La5Sb3 in P63/mcm / DFT-PBEsol (remark: doubtful) / density of states N(E) averaged over approximately EF ± 0.4 eV 1.008 states/eV per atom
Pb2CGe in Cm, (100) plane strained biaxially by -1% / DFT (r2SCAN) (remark: doubtful) / density of states N(E) averaged over approximately EF ± 0.4 eV 0.308 states/eV per atom